First-principles data

* CaCo2P2, (100)-oriented film, approximately 8 Å thick, indexed in the ordered unit cell, with Sr on the outermost Ca sites: PBEsol+DMFT largest local d moment surviving at long times in the paramagnet 0.284 μ_B, largest instantaneous d-shell moment m_inst 1.417 μ_B, quasiparticle mass enhancement factor m*/m_b 1.375
* tetragonal Ga7NAs6 in I-4m2, In_Ga (site 2 of 4), 1/14 substitution: TM (remark: doubtful: it includes the strain energy of another functional's geometry) substitution energy 0.5 eV
* trigonal Ba2SrZr2PbO9 in P-3m1: LDA (remark: doubtful: it includes the strain energy of another functional's geometry) mixing energy relative to Ba3Zr2PbO9 and Sr3Zr2PbO9 in the P-3m1 structure -0.220 meV/atom
* GaAlPSb in P2/m, neutral P-on-Sb antisite, 32-atom cell, from the pure elements: MACE-MPA-0 (machine-learned potential) energy of formation -0.8 eV
* In2Ga2P3As in Cm, (010) surface, 4.0 Å film: HISS theoretical energy gap 2.8 eV
* CoAl3 in Cmcm, neutral B interstitial, 24-atom cell: vdW-DF-cx DOS within ~0.4 eV of E_F 0.347 states/eV per atom
* La2Ir4ZnGe3 in P-4m2, neutral Ge-on-Ir antisite (site 1 of 3), 30-atom cell, from the pure elements: HSE06 (remark: doubtful: it includes the strain energy of another functional's geometry) energy of formation 2.0 eV
* Cu3Sn in P63/mmc, Au substituting for Sn, 1 in 6: r²SCAN (remark: doubtful) substitution energy -0.2 eV
* triclinic HfZrMo2O10 in P-1: HSE06 (remark: doubtful: it relaxed to a cell whose proportions differ from the given one's by over 8%) mixing energy relative to ZrMoO5 and HfMoO5 in the C2/c structure -0.476 meV/atom
* WMoO6 in Pm, N substituting for O (site 1 of 6), 1 in 24: LDA (remark: doubtful) M_tot per cell 1 μ_B, largest atomic spin magnetic moment 0.654 μ_B
* cubic TiWMoAl in F-43m: PBEsol DOS within ~0.2 eV of E_F 1.107 states/eV per atom, mean Fermi speed 2.508 10⁵ m/s, Hill-averaged shear modulus G_H 43.28 GPa, isotropic Young's modulus in the Voigt–Reuss–Hill (VRH) scheme 121.3 GPa, C11 219.2 GPa, C12 197.8 GPa
* MoCu in P4/mmm, (110) surface, 7.2 Å film: HISS (remark: doubtful: it includes the strain energy of another functional's geometry) surface energy per unit area 2.2 J/m2